r2SCAN on r2SCAN+rVV10 geometries predicts that a surface O atom (bonded to Si, and to Al of the adsorbate; level with the adsorbate-free surface's top heavy atom; one of 2 alike) beside the adsorbed product of the step O-H* + O-AlEt2* → (O)2AlEt* + C2H6 (earlier: AlEt3 monomer binds at O-H and loses Et as C2H6) on amorphous SiO2 with 4.1 OH per nm² (coverage 0.69 per nm²) (remark: one small patch, and a learned potential made the glass; the surface is metastable, as it has a lower form; the product may have lower forms) has a Bader charge of O (ground state) of -1.62 e, a Bader charge of O (with the core hole, counting its charge) of -0.88 e and a range of the initial-state O 1s shifts over the like atoms (highest less lowest) of 0.16 eV.